At the HSE06-D3(BJ) on r2SCAN+rVV10 geometries level, a bilayer of α-In2Se3 (fourfold side up) on α-In2Se3 (fourfold side down) midway between AbBcA BaCcB and AbBcA CbAaC stacking (at -4% biaxial strain, sites lettered from the bottom, anions in capitals) (remark: not checked against measurements; a layer's own planes slip at some shifts, so it may keep its form only by symmetry; sensitive to the layer spacing, which this method didn't relax) shows a total energy minus that of the AbBcA BaCcB-stacked structure of 26.18 meV per unit cell.